Simulation summary

r2SCAN gives an O atom (bonded to 1 In and 2 Zn at 1.92 to 2.11 Å) in amorphous In-Ga-Zn-O (In:Ga:Zn = 5:1:6) (defect-free, melt-quenched sample 6) (remark: such values missed their lab check; a learned potential made the glass) a ¹⁷O quadrupolar coupling constant C_Q of 4.41 MHz and a quadrupole asymmetry parameter η of 0.88.
PBEsol on r2SCAN geometries predicts that interstitial Ta in Ni3Si (space group Pm-3m) (remark: not checked against measurements; a lower, disordered structure isn't counted; it pushes an atom of Ni off its site) has an E_sol(Ta) vs. bulk Ta of 4.08 eV.
rev-vdW-DF2 gives the band of the Si-Cl stretch of Cl bonded to Si (one mode per cell) at the reacting site before the step Cl* + H* → HCl(g) (with one atom from each of two neighbouring top atoms that aren't dimerised (SiH-Cl and SiH-H); each site atom also has an outer H) on otherwise H-passivated Si(001)-(2×1) surface (in-plane cell area of 2.4 nm²) an average interatomic distance in the bonds that stretch of 2.090 Å.
r2SCAN ΔSCF predicts that the hydrogen interstitial adjacent to magnesium substituting for scandium in C-type Sc2O3 (charge 0, on the Sc site with 6 O at 2.08 to 2.16 Å, atom: Mg with 1 H at 2.02 Å and 6 O at 2.05 to 2.19 Å, part of the defect) (remark: such values missed their lab check, which had only other elements; the frozen core may make Mg's shifts 10 to 20% too large) has a Mg 2p XPS chemical shift vs. Mg on the Sc site (q = -1) of 0.40 eV, an initial-state term of ΔEB(Mg 2p) (reference: Mg on the Sc site, defect charge -1) of 0.42 eV and a final-state screening term in ΔEB(Mg 2p) relative to Mg_Sc(q = -1) of -0.02 eV.
RPBE//rev-vdW-DF2 predicts that the reaction Ti(N(CH3)2)3* → Ti(N(CH3)2)2* + N(CH3)2* on Si/Ti-terminated C54-TiSi2(131) (axes a < b < c) (remark: this method puts whole depositions too far uphill) has a surface reaction energy ΔE, each adsorbate in its own cell of -0.30 eV.
r2SCAN gives BP (space group F-43m, cubic) (under uniaxial tension along [100], all other stress components relaxed) (remark: past the first instability in r2SCAN; on a coarse k-mesh that may miss the band edges) a bandgap at the r2SCAN peak stress of 0.00 eV.
r2SCAN predicts that Sn segregated to the coincidence interface between Cu(001) and TiN(001) (area per solute 0.83 nm², supercell with 13:9 surface cells, rotation angle 33.7°, in-plane strains in TiN of 1.5% and 1.5%) (remark: not checked against measurements; an idealized interface, with no sites tried inside the TiN) has a lowest segregation energy, referenced to a substitutional site in bulk Cu (negative values favour segregation) of -0.80 eV.
HISS gives an O vacancy with added F near the interface of Si4O5N2 on Si(001) (4.7 Å into the amorphous Si4O5N2 from interface 1) (remark: one site in one model; its depth differs with its charge; the same calculation in HSE06 missed its lab check) a (+1/0) charge transition level above the Si VBM of 0.83 eV.
RPBE//rev-vdW-DF2 predicts that the dissociation of adsorbed HCOOH into adsorbed CHOH and O on Mo(110) at an EtCp precoverage of 2.3 nm⁻² (in-plane cell area 1.75 nm²) (remark: the clean surface's cell may differ in width) has a difference in gas-referenced transition-state energy between the covered and clean surfaces (covered − clean) of 0.52 eV.
r2SCAN gives a Zn atom (bonded to 4 O; 3.53 Å from the defect) at an O vacancy holding two H (charge 0; as two H on metals; the missing O was bonded to 2 In and 2 Zn; nearest metals Zn at 2.1 Å, Zn at 2.1 Å, In at 2.2 Å, In at 2.8 Å and Zn at 3.2 Å) in amorphous oxide of In and Zn in the atomic ratio 1:5 (remark: such values missed their lab check; a learned potential made the glass) a C_Q (e²qQ/h) of ⁶⁷Zn of 8.4 MHz and a quadrupole asymmetry parameter η of 0.88.
r2SCAN with HSE06 band edges predicts that aluminum substituting for lanthanum in hexagonal La2O3 (remark: r2SCAN misplaces the host's 4f levels; the carriers may be the host's own; a charge may not be stable; the host's gap may be too narrow; the carriers probably lie mostly on the host's atoms) has a (+2/0) level relative to the valence band maximum of 0.97 eV and a (+2/0) level's depth below the conduction band minimum of 4.32 eV.
ωB97X-D3(BJ) predicts that the homogeneous gas reaction in which HfCl4 and SiF4 swap ligands to yield HfCl3F and SiClF3 has an entropy change of the reaction at 298 K and 1 bar of 25.7 J/(mol K) and a zero-point energy correction to the reaction enthalpy of -1.4 kJ/mol.